| Crystal | Space group | Case | Functional | Result | experiment |
|---|---|---|---|---|---|
| NaCu2TaSe4 | P-42m | - | r2SCAN+rVV10 | calculated band-gap energy 1.74 eV | - |
| LiTeF5 | C2 | wavelength: 532 | at 532 nm, LDA carried to HSE06's gap by Miller's rule | largest effective NLO coefficient among phase-matching directions at 532 nm 0.00 pm/V; NLO FOM d²/n³ (phase-matched, 532 nm) 0.00 pm²/V²; powder SHG coefficient at 532 nm 0.84 pm/V; maximum SHG coefficient d for parallel pump and harmonic polarizations at 532 nm 1.93 pm/V | - |
| CsCl-type LuPd | - | - | GGA-PBEsol | intrinsic resistivity at 300 K 8.1 micro-ohm cm | - |
| orthorhombic SrZn2O3 | No. 36 | - | r²SCAN | hydrostatic piezoelectric strain constant 0.7 pC/N; minimum principal piezoelectric strain coefficient for a field along the polar axis -12.1 pC/N; maximum shear-mode piezoelectric charge coefficient 24.3 pC/N; maximum thickness-shear electromechanical coupling coefficient k² 18.4 % | - |
| orthorhombic LaAgO3 | No. 62 | - | r²SCAN | calculated band-gap energy 0.60 eV | - |
| trigonal NbPb4Se2 | No. 156 | - | r2SCAN+rVV10 | majority-minus-minority spin polarisation of the current 0.0 %; r.m.s. velocity on the Fermi surface 8.57 10⁵ m/s; ħω_p (minimum over directions) 1.18 eV; ρ × λ 17.1 10⁻¹⁶ Ω m²; product of bulk resistivity and mean free path along the most favourable axis 11.7 10⁻¹⁶ Ω m²; ρ0λ along the worst transport axis 194.2 10⁻¹⁶ Ω m² | - |
| SrIn7 | P4/mmm | - | r²SCAN | density ρ 6.75 g cm⁻³; decomposition energy (negative if stable) 81 meV atom⁻¹; E_coh per atom 2.50 eV per atom; total density of states (TDOS) at EF 0.51 per eV per atom | - |
| cubic barium metatitanate | - | - | HSE | formation energy -3.22 eV per atom | BaTiO3 (P4mm): formation enthalpy = -1659.8 kJ/mol (298 K) |